First-principles data

the aqueous cleavage of the Si-O bond of Si(OH)3-OCH3 (a cluster model of deposited SiO2) by water (helped by H3PO4), 3 further explicit waters, etchant at 1 mol/L, associative path by PBE0-D3(BJ)/SMD//B3LYP-D4 (remark: this method missed its lab check) -> Gibbs free energy of association of the separated reactants into the reactant complex at 25 °C 12.2 kJ/mol, activation free energy ΔG‡ from the isolated reactants to TS1 at 25 °C (H transfer with formation of the Si-O bond) 65.2 kJ/mol, Gibbs free energy change for forming the intermediate adduct from the separated reactants at 25 °C 65.8 kJ/mol, free energy of the product complex with respect to the isolated reactants at 25 °C 9.8 kJ/mol
reaction of the AlN model cluster Al(OH)₂(H₂O)-NHAl(OH)₂(H₂O) with two molecules of HF in water that breaks the Al–N bond, 3 extra explicit H2O, [preassociated etchant] = 1 M, via initial coordination of the entering group to the metal by LC-ωPBE-D3(BJ)/SMD//B3LYP-D4 (remark: this method missed its lab check; includes the metal's uptake of water; the metal may hold too few waters; forms with a further bridge, which can be much lower, were left out) -> Gibbs free energy of association of the separated reactants into the reactant complex at 25 °C -39.7 kJ/mol, ΔG_TS1 relative to the sum of the isolated reactants (Al–F bond making, T = 25 °C) -20.5 kJ/mol, ΔG(INT1) at 25 °C relative to separated reactants (scissile bond intact, incoming non-water ligand coordinated to the metal) -73.6 kJ/mol, Gibbs energy at 25 °C of the second transition state, where the aluminum–fluorine bond forms, referenced to infinitely separated reactants -39.4 kJ/mol, free energy of the product complex with respect to the isolated reactants at 25 °C -129.1 kJ/mol
hydrolysis of the Ge–O bond in the GeO₂ cluster model Ge(OH)₃-OGe(OH)₃ by H2O in aqueous solution, no further explicit waters, etchant at 1 mol/L, direct path with no adduct by ωB97M-V/C-PCM//B3LYP-D4 (remark: this method missed its lab check) -> Gibbs free energy of association of the separated reactants into the reactant complex at 25 °C 4.1 kJ/mol, free energy of the activated complex relative to the isolated reactants, new Ge-O bond forming as an old Ge-O bond breaks with H transfer, 25 °C 102.4 kJ/mol, free energy of the product complex with respect to the isolated reactants at 25 °C 21.2 kJ/mol
breaking of the Hf-O bond in a cluster model of HfO₂, Hf(OH)₃-OHf(OH)₃, on reaction with H₂PO₄⁻ in the aqueous phase, 3 additional explicit water molecules, 1 M etchant, pathway in which the metal first binds the incoming group by r²SCAN-D4/SMD//B3LYP-D4 (remark: this method missed its lab check; includes the metal's uptake of water; the metal may hold too few waters; forms with a further bridge, which can be much lower, were left out) -> Gibbs free energy of association of the separated reactants into the reactant complex at 25 °C -93.1 kJ/mol, ΔG_TS1 relative to the sum of the isolated reactants (Hf–O bond making, T = 25 °C) -86.2 kJ/mol, ΔG(separated reactants → intermediate) at 25 °C, with the bond still intact and a new ligand other than water on the metal -137.7 kJ/mol, Gibbs free energy of TS2 (Hf–O bond cleavage with H transfer) relative to the separated reactants at 25 °C -98.6 kJ/mol, free energy of the product complex with respect to the isolated reactants at 25 °C -107.5 kJ/mol
aqueous cleavage of the Si-O bond of Si(OH)3-OGe(OH)3 (a cluster model of SiGe's oxide) by F⁻ with NH4⁺, extra explicit H2O: 3, etchant: 1 mol/L, preassociated, mechanism: associative by r²SCAN-D4/SMD//B3LYP-D4 (remark: this method missed its lab check) -> Gibbs free energy of association of the separated reactants into the reactant complex at 25 °C -7.6 kJ/mol, ΔG_TS1 relative to the sum of the isolated reactants (Si–F bond making, T = 25 °C) 26.0 kJ/mol, Gibbs free energy change for forming the intermediate adduct from the separated reactants at 25 °C 3.0 kJ/mol, Gibbs free energy of TS2 (Si–O bond cleavage) relative to the separated reactants at 25 °C 32.7 kJ/mol, free energy of the product complex with respect to the isolated reactants at 25 °C 0.8 kJ/mol
cleavage of the Si–N bond in the silicon nitride model cluster Si(NHSiH₃)₂(NH₂)-NH₂ by aqueous OH⁻ in the presence of N(CH₃)₄⁺, extra explicit H2O: 3, etchant: 1 mol/L, preassociated, mechanism: associative by r²SCAN-D4/SMD//B3LYP-D4 (remark: this method missed its lab check) -> Gibbs free energy of association of the separated reactants into the reactant complex at 25 °C 20.6 kJ/mol, ΔG_TS1 relative to the sum of the isolated reactants (Si–O bond making, T = 25 °C) 50.9 kJ/mol, free energy of intermediate 1 (adduct) at 25 °C with respect to the separated reactants 23.5 kJ/mol, ΔG(separated reactants → adduct Int2) at 25 °C 9.2 kJ/mol, free energy of the third transition state (Si-N bond breaking) with respect to the isolated reactants at 25 °C 12.2 kJ/mol, free energy of the product complex with respect to the isolated reactants at 25 °C -55.8 kJ/mol
aqueous oxidation of the Si-B bond of SiH2(OH)-BH3⁻ (a cluster model of boron-doped silicon) by H2O2 with NH3, 3 extra explicit H2O, preassociated etchant at 1 mol/L, concerted oxidation by ωB97M-V/C-PCM//B3LYP-D4 (remark: this method missed its lab check) -> Gibbs free energy of association of the separated reactants into the reactant complex at 25 °C 20.8 kJ/mol, free energy of activation (ΔG‡) measured from the separate reactants for rupture of the Si-B and O-O bonds to give new Si-O and B-O bonds at 25 °C 115.5 kJ/mol, free energy of the product complex with respect to the isolated reactants at 25 °C -459.2 kJ/mol
oxidation of the Si–Ge bond in SiGe (modeled as a SiH(OH)₂-GeH₃ cluster) by H₂O₂ together with F⁻ in aqueous solution, +3 explicit H2O, [preassociated etchant] = 1 M, stepwise oxidation by LC-ωPBE-D3(BJ)/SMD//B3LYP-D4 (remark: this method missed its lab check) -> Gibbs free energy of association of the separated reactants into the reactant complex at 25 °C 9.2 kJ/mol, ΔG_TS1 relative to the sum of the isolated reactants (Si–F bond making, T = 25 °C) 36.5 kJ/mol, free energy of intermediate 1 (adduct) at 25 °C with respect to the separated reactants 29.0 kJ/mol, ΔG of the second intermediate vs. separated reactants (bond broken, new group bound to the center, 25 °C) 18.2 kJ/mol, Gibbs energy of the third transition state relative to the separated reactants (Ge-O forms, O-O breaks and 2 H transfers, 25 °C) 85.7 kJ/mol, free energy of the product complex with respect to the isolated reactants at 25 °C -459.1 kJ/mol
HF-mediated Ta–O bond scission in the Ta₂O₅ model cluster TaO(OH)₂-OTaO(OH)₂ in water, 2 additional explicit water molecules, 1 M etchant, pathway in which the metal first binds the incoming group by r²SCAN-D4/SMD//B3LYP-D4 (remark: this method missed its lab check; includes the metal's uptake of water; the metal may hold too few waters; forms with a further bridge, which can be much lower, were left out) -> Gibbs free energy of association of the separated reactants into the reactant complex at 25 °C -42.1 kJ/mol, ΔG(separated reactants → intermediate) at 25 °C, with the bond still intact and a new ligand other than water on the metal -99.8 kJ/mol, free energy of the product complex with respect to the isolated reactants at 25 °C -58.5 kJ/mol
the aqueous cleavage of the Al-N bond of AlF2(H2O)-NHAl(OH)2(H2O) (a cluster model of AlN) by OH⁻, 3 further explicit waters, etchant at 1 mol/L, hydrolysis by ωB97M-V/C-PCM//B3LYP-D4 (remark: this method missed its lab check; includes the metal's uptake of water; the metal may hold too few waters; forms with a further bridge, which can be much lower, were left out) -> Gibbs free energy of association of the separated reactants into the reactant complex at 25 °C -68.4 kJ/mol, free energy change from the separate reactants to the Al-N bond-breaking transition state at 25 °C -41.8 kJ/mol, free energy of the product complex with respect to the isolated reactants at 25 °C -107.5 kJ/mol
hydrolysis of the Al–N bond in the AlN cluster model AlCl₂(H₂O)-NH₂ by H2O in aqueous solution, hydrolyzed in pure water, 3 more waters included explicitly by DLPNO-CCSD(T)/CBS//B3LYP-D4 plus ωB97M-V/SMD solvation (remark: this method missed its lab check; includes the metal's uptake of water; the metal may hold too few waters) -> Gibbs free energy of association of the separated reactants into the reactant complex at 25 °C 2.7 kJ/mol, free energy change from the separate reactants to the Al-N bond-breaking transition state at 25 °C 36.6 kJ/mol, free energy of the product complex with respect to the isolated reactants at 25 °C -14.4 kJ/mol
HF-mediated Sn–O bond scission in the SnO₂ model cluster Sn(OH)F₂-OSn(OH)₃ in water, 3 additional explicit water molecules, 1 M etchant, pathway in which the metal first binds the incoming group by ωB97M-V/SMD//B3LYP-D4 (remark: this method missed its lab check; includes the metal's uptake of water; the metal may hold too few waters; forms with a further bridge, which can be much lower, were left out) -> Gibbs free energy of association of the separated reactants into the reactant complex at 25 °C -116.5 kJ/mol, ΔG_TS1 relative to the sum of the isolated reactants (Sn–F bond making, T = 25 °C) -77.4 kJ/mol, ΔG(separated reactants → intermediate) at 25 °C, with the bond still intact and a new ligand other than water on the metal -164.3 kJ/mol, Gibbs free energy of TS2 (Sn–O bond cleavage) relative to the separated reactants at 25 °C -100.9 kJ/mol, free energy of the product complex with respect to the isolated reactants at 25 °C -132.2 kJ/mol
the aqueous cleavage of the B-N bond of B(NH2)(OH)-NHB(NH2)2 (a cluster model of boron nitride) by water (helped by H3PO4), 3 further explicit waters, etchant at 1 mol/L, associative path by ωB97M-V/C-PCM//B3LYP-D4 (remark: this method missed its lab check) -> Gibbs free energy of association of the separated reactants into the reactant complex at 25 °C 18.2 kJ/mol, free energy of intermediate 1 (adduct) at 25 °C with respect to the separated reactants 20.1 kJ/mol, ΔG(separated reactants → adduct Int2) at 25 °C -6.3 kJ/mol, Gibbs free energy of TS3 (H transfer) relative to the separated reactants at 25 °C 22.5 kJ/mol, Gibbs energy ΔG at 25 °C of the third intermediate (an adduct) referenced to infinitely separated reactants -19.7 kJ/mol, Gibbs free energy of the fourth transition state (B-N bond cleavage) relative to the separated reactants at 25 °C 12.0 kJ/mol
Si-Si cleavage step of a-Si etching by aqueous HF₂⁻ (modeled at SiH₂-SiH₂ in the ring cluster SiH₂(SiH₂)₅), plus 3 explicit H2O, etchant conc. 1 M, proceeding associatively by ωB97M-V/C-PCM//B3LYP-D4 (remark: this method missed its lab check) -> Gibbs free energy of association of the separated reactants into the reactant complex at 25 °C 37.5 kJ/mol, free energy of TS1 with respect to the isolated reactants at 25 °C (Si–F formation with 2 H transfers) 72.6 kJ/mol, free energy of intermediate 1 (adduct) at 25 °C with respect to the separated reactants 59.8 kJ/mol, ΔG of the second intermediate vs. separated reactants (bond broken, new group bound to the center, 25 °C) 89.2 kJ/mol, free energy of the third transition state (2 hydrogen transfers) relative to the isolated reactants at 25 °C 107.2 kJ/mol, free energy of the product complex with respect to the isolated reactants at 25 °C -55.7 kJ/mol
OH⁻ cleavage of the Si-O bond in Si(GeH₃)₃-OH, a cluster model of SiGe, in aqueous solution, plus 3 explicit H2O, etchant conc. 1 M, proceeding associatively by r²SCAN-D4/SMD//B3LYP-D4 (remark: this method missed its lab check) -> Gibbs free energy of association of the separated reactants into the reactant complex at 25 °C -21.3 kJ/mol, activation free energy ΔG‡ from the isolated reactants to TS1 at 25 °C (H transfer with formation of the Si-O bond) 32.6 kJ/mol, Gibbs free energy change for forming the intermediate adduct from the separated reactants at 25 °C 5.9 kJ/mol, Gibbs free energy of TS2 (Si–O bond cleavage with H transfer) relative to the separated reactants at 25 °C 36.3 kJ/mol, free energy of the product complex with respect to the isolated reactants at 25 °C -20.9 kJ/mol
H2O, assisted by H₃PO₄, cleaving the Si-Si bond of SiH₂-Si in water on an edge of a ten-atom silicon cluster capped with H modelling a (100) surface, adduct-free direct pathway, 1 M etchant, 3 added explicit waters by ωB97M-V/C-PCM//B3LYP-D4 (remark: this method missed its lab check) -> Gibbs free energy of association of the separated reactants into the reactant complex at 25 °C 45.1 kJ/mol, Gibbs free energy of TS1 relative to the separated reactants (Si-O formation, Si-Si cleavage, 2 H transfers) at 25 °C 146.3 kJ/mol, ΔG(separated reactants → intermediate) at 25 °C, with the bond cleaved and a new substituent on the central atom 123.9 kJ/mol, free energy at 25 °C of the second activated complex (2 hydrogen transfers) relative to the sum of the individual reactant free energies 134.8 kJ/mol, free energy of the product complex with respect to the isolated reactants at 25 °C -10.3 kJ/mol
H₃PO₄-mediated Al–N bond scission in the AlN model cluster Al(NH₂)₂(NH₃)-NHAl(NH₂)₂(NH₃) in water, 3 additional explicit water molecules, 1 M etchant, pathway in which the metal first binds the incoming group by ωB97M-V/SMD//B3LYP-D4 (remark: this method missed its lab check; includes the metal's uptake of water; the metal may hold too few waters; forms with a further bridge, which can be much lower, were left out) -> Gibbs free energy of association of the separated reactants into the reactant complex at 25 °C -340.9 kJ/mol, ΔG_TS1 relative to the sum of the isolated reactants (Al–O bond making, T = 25 °C) -323.2 kJ/mol, ΔG(separated reactants → intermediate) at 25 °C, with the bond still intact and a new ligand other than water on the metal -383.5 kJ/mol, Gibbs free energy of TS2 (Al–N bond cleavage) relative to the separated reactants at 25 °C -324.7 kJ/mol, free energy of the product complex with respect to the isolated reactants at 25 °C -428.8 kJ/mol
aqueous cleavage of the Ge-Ge bond of GeH3-GeH3 (a cluster model of germanium) by water (helped by H3PO4), adduct-free direct pathway, 1 M etchant, 3 added explicit waters by LC-ωPBE-D3(BJ)/SMD//B3LYP-D4 (remark: this method missed its lab check) -> Gibbs free energy of association of the separated reactants into the reactant complex at 25 °C 21.0 kJ/mol, first-step activation free energy measured from the separated reactants (Ge–O formation with Ge–Ge scission and H transfer, 25 °C) 187.6 kJ/mol, ΔG(separated reactants → intermediate) at 25 °C, with the bond cleaved and a new substituent on the central atom 184.8 kJ/mol, free energy at 25 °C of the second activated complex (2 hydrogen transfers) relative to the sum of the individual reactant free energies 181.1 kJ/mol, free energy of the product complex with respect to the isolated reactants at 25 °C 37.9 kJ/mol
breaking of the Al-N bond in a cluster model of AlN, Al(NH₂)₂(NH₃)-NHAl(NH₂)₂(NH₃), on reaction with OH⁻ in the aqueous phase, microsolvated by 3 additional H2O, c(etchant) = 1 mol/L, bond hydrolysis by r²SCAN-D4/SMD//B3LYP-D4 (remark: this method missed its lab check; a structure keeps a stray imaginary mode; includes the metal's uptake of water; the metal may hold too few waters; forms with a further bridge, which can be much lower, were left out) -> Gibbs free energy of association of the separated reactants into the reactant complex at 25 °C -128.1 kJ/mol
aqueous cleavage of the Si-O bond of SiH(SiH3)2-OH (a cluster model of silicon) by OH⁻, plus 3 explicit H2O, etchant conc. 1 M, proceeding associatively by PBE0-D3(BJ)/SMD//B3LYP-D4 (remark: this method missed its lab check) -> Gibbs free energy of association of the separated reactants into the reactant complex at 25 °C -15.2 kJ/mol, ΔG_TS1 relative to the sum of the isolated reactants (Si–O bond making, T = 25 °C) 39.7 kJ/mol, Gibbs free energy change for forming the intermediate adduct from the separated reactants at 25 °C 20.0 kJ/mol, Gibbs free energy of TS2 (Si–O bond cleavage with H transfer) relative to the separated reactants at 25 °C 40.5 kJ/mol, free energy of the product complex with respect to the isolated reactants at 25 °C -15.4 kJ/mol
the aqueous cleavage of the Al-As bond of Al(OH)2(H2O)-AsH2 (a cluster model of AlAs) by H3PO4, 3 further explicit waters, etchant at 1 mol/L, a path on which the metal first binds the new group by r²SCAN-D4/SMD//B3LYP-D4 (remark: this method missed its lab check; includes the metal's uptake of water; the metal may hold too few waters) -> Gibbs free energy of association of the separated reactants into the reactant complex at 25 °C -30.2 kJ/mol, ΔG_TS1 relative to the sum of the isolated reactants (Al–O bond making, T = 25 °C) 4.5 kJ/mol, ΔG(INT1) at 25 °C relative to separated reactants (scissile bond intact, incoming non-water ligand coordinated to the metal) -3.3 kJ/mol, free energy at 25 °C of the second activated complex (2 hydrogen transfers) relative to the sum of the individual reactant free energies -6.8 kJ/mol, Gibbs free energy change at 25 °C from the separated reactants to the second intermediate, with the bond intact and a new non-water ligand on the metal center -56.5 kJ/mol, Gibbs free energy of TS3 (H transfer) relative to the separated reactants at 25 °C -17.8 kJ/mol
aqueous-phase rupture of the Ge–Si linkage in GeH(SiH₃)₂-SiH₃, a cluster mimicking SiGe, by HF₂⁻ in the presence of NH₄⁺, 1 M pre-complexed etchant, +3 explicit H2O, direct reaction, no adduct formed by r²SCAN-D4/SMD//B3LYP-D4 (remark: this method missed its lab check) -> Gibbs free energy of association of the separated reactants into the reactant complex at 25 °C 26.4 kJ/mol, Gibbs free energy of the transition state (Ge–F formation, Ge–Si cleavage and H transfer) relative to the separated reactants at 25 °C 173.2 kJ/mol, free energy of the product complex with respect to the isolated reactants at 25 °C 35.6 kJ/mol
the aqueous oxidation of the Ge-H bond of Ge(SiH3)3-H (a cluster model of SiGe) by ClO⁻, 3 further explicit waters, etchant at 1 mol/L, one-step oxidation by PBE0-D3(BJ)/SMD//B3LYP-D4 (remark: this method missed its lab check) -> Gibbs free energy of association of the separated reactants into the reactant complex at 25 °C 42.3 kJ/mol, Gibbs energy of the transition state relative to the separated reactants (Ge-O forms, H-O forms, Ge-H breaks and O-Cl breaks, 25 °C) 87.7 kJ/mol, free energy of the product complex with respect to the isolated reactants at 25 °C -297.9 kJ/mol
HF-mediated Si–O bond scission in the SiO₂ model cluster Si(OH)₃-OSi(OH)₃ in water, plus 3 explicit H2O, etchant conc. 1 M, proceeding associatively by ωB97M-V/SMD//B3LYP-D4 (remark: this method missed its lab check) -> Gibbs free energy of association of the separated reactants into the reactant complex at 25 °C 11.0 kJ/mol